PdZn2PtLa4 [Pmm2, orthorhombic]
functional: r2SCAN
density of states within about 0.2 eV of the Fermi level: 0.908 states/eV per atom

Rh4HfLa2Si3 [P-4m2, tetragonal], constrained to the La2HfRh4Ge3 lattice
functional: r2SCAN
density of states within about 0.2 eV of the Fermi level: 0.490 states/eV per atom

VTiZrTe6 [Cm, monoclinic]
functional: r2SCAN
remark: not the ground state
density of states within about 0.2 eV of the Fermi level: 0.374 states/eV per atom
spin polarisation near the Fermi level: 43.38 %
largest spin moment on one atom: 1.860 μB

SrCoGaO6 [P312]
functional: PBEsol
remark: doubtful: the run may have ended in a false, metastable or unconverged electronic or spin state
density of states within about 0.2 eV of the Fermi level: 1.334 states/eV per atom
spin polarisation near the Fermi level: -21.61 %
largest spin moment on one atom: 0.419 μB